According to RPA+ on HSE06's orbitals, migration of the Ge_Al–V_Al pair in wurtzite AlN (q=-2) (remark: this method missed its lab check) has a diffusion barrier in the (0 0 1) plane of 2.41 eV.

At the HSE06 level, a titanium vacancy in orthorhombic Ti3GeO8 [C222] (site 4k at 0.25 0.25 0.75) shows a (+1/0) CTL above the VBM of 1.35 eV, a (+1/0) CTL below the CBM of 2.61 eV, a (0/−4) CTL above the VBM of 1.90 eV and a (0/−4) CTL below the CBM of 2.06 eV.

At the HSE06 level, a zinc antisite on the tellurium site in tetragonal ZnMgTe2 [P-4m2] shows a (−1/−2) CTL above the VBM of 2.39 eV and a (−1/−2) CTL below the CBM of 0.16 eV.

According to HSE06, a sulfur vacancy in tetragonal AlHg2AgS4 [I-42m] (remark: further charges may be stable) has a (+2/0) CTL above the VBM of 1.06 eV and a (+2/0) CTL below the CBM of 0.51 eV.

According to r2SCAN, the (10-10) surface of Ni3In [P63/mmc] (ending in In over Ni) has a γ_surf of 1.40 J/m².

At the HSE06 level, the monoclinic IrPdSr3O6(110) surface [C2/c] (top layer SrO, then O, from the bulk band edges) shows a CBM depth below vacuum of 2.73 eV.

At the r2SCAN level, a neutral praseodymium vacancy in hexagonal ZnNiPr [P-62m] (Pr-rich) shows an unrelaxed formation energy E_f of 3.47 eV and a change in total magnetic moment excluding 4f moments of 0.0 μB.

According to r2SCAN+U, the (001) surface of RbBaMnO4 [Pnma] (ending in Ba over 2 O, from the bulk band edges) has a CBM depth below vacuum of 1.57 eV.

At the r2SCAN with HSE06 band edges level, a substitutional lanthanum impurity at the strontium site in scheelite-type MoSrO4 (in the growth that favours it most) (remark: further charges may be stable) shows a charge-state +1 formation energy (EF at the VB maximum) of -4.01 eV and a charge-state 0 formation energy (EF at the VB maximum) of 0.00 eV.

According to HSE06, monoclinic AsSeBr [P21/m] has a calculated monolayer band gap of 1.87 eV.

At the HSE06 level, the gallium–silicon complex (Ga_Zn–Si_Ga) in monoclinic ZnGaInO4 [P2/m] (an ordered alloy) shows an association energy for Ga_Zn⁺¹ + Si_Ga⁺¹ ⇌ (Ga_Zn–Si_Ga)⁺² (positive = bound) of -0.26 eV.

According to r2SCAN, the (101) surface of YSc2InO [P4/mmm] (ending in half a plane of ScInO over YSc) has a Δz of surface Sc (positive away from the slab center) of 0.03 angstrom, a Δz of surface In (positive away from the slab center) of -0.12 angstrom and a Δz of surface O (positive away from the slab center) of -0.35 angstrom.

According to r2SCAN, the Th3P4-type Nd3S4(100) surface (top layer half a plane of Nd, then 2 S) has a workfunction of 2.64 eV.

According to r2SCAN+rVV10 with HSE06 band edges, a substitutional neodymium impurity at the yttrium site in monoclinic ScYRb2Te4 [P2/m] (in the growth that favours it most) has a charge-state 0 formation energy (EF at the VB maximum) of 0.17 eV.

At the HSE06 level, the triclinic BaSbSe2F(012) surface [P-1] (top layer SbSe (out of SbSe2), then Se (out of SbSe2) and Ba, from the bulk band edges) shows an ionization energy of 5.52 eV.

At the DD-RSH-CAM level, a tellurium vacancy in monoclinic HfCu2Te2Se [C2/m] (site 4i at 0.42 0 0.63) shows a (+2/0) CTL above the VBM of 0.12 eV and a (+2/0) CTL below the CBM of 0.87 eV.